| compound | case | functional | remark | energy relative to H on the surface [eV] |
|---|---|---|---|---|
| subsurface H (interstitial) at stepped Mo(321) | hydrogen overlayer of 10.8 atoms/nm² (6 per cell), most loosely bound atom at its most stable interstitial site within a depth of 2.15 Å, others left adsorbed | r2SCAN+rVV10 on rescaled rev-vdW-DF2 geometries | the same calculation in rev-vdW-DF2 missed its lab check on pure metals | 1.12 |
| interstitial H in the Ir(100) subsurface | 1.7 hydrogen atoms per nm², in the most stable of the sites lying up to 2.15 Å under the surface | BEEF-vdW on rescaled rev-vdW-DF2 geometries | the same calculation in rev-vdW-DF2 missed its lab check on pure metals; the real surface reconstructs, unlike this one; reference state: not fully relaxed | 1.67 |
| H at a subsurface interstitial site of the Ni/Si-terminated NiSi(111) surface | axes b < a < c, the most weakly bound atom of an adsorbed layer of 10.4 H atoms/nm² (8 per cell), with the others left on the surface, most stable site up to 2.15 Å deep | r2SCAN+rVV10 on rescaled rev-vdW-DF2 geometries | the same calculation in rev-vdW-DF2 missed its lab check on pure metals; reference state: metastable, as a structure with two adatoms bonded lies lower | 0.51 |
| subsurface hydrogen occupying an interstitial position in Al-terminated RuAl(100) | H adlayer at 9.8 at./nm² (7 at./cell), most weakly held atom buried at its energetically preferred site 2.15–4.3 Å down, rest of the layer still on the surface | rev-vdW-DF2 | this method missed its lab check on pure metals | 0.71 |
| interstitial H in the Cu(111) subsurface | H adlayer at 9.9 at./nm² (5 at./cell), most weakly held atom buried at its energetically preferred site 2.15–4.3 Å down, rest of the layer still on the surface | BEEF-vdW on rescaled rev-vdW-DF2 geometries | the same calculation in rev-vdW-DF2 missed its lab check on pure metals | 0.58 |
| subsurface hydrogen occupying an interstitial position in Si-terminated CoSi2(111) | H adlayer at 10.1 at./nm² (5 at./cell), most weakly held atom buried at its energetically preferred site 2.58–5.16 Å down, rest of the layer still on the surface | BEEF-vdW on rescaled rev-vdW-DF2 geometries | the same calculation in rev-vdW-DF2 missed its lab check on pure metals; the thin clean slab is slightly more stable with its upper planes slid | 1.33 |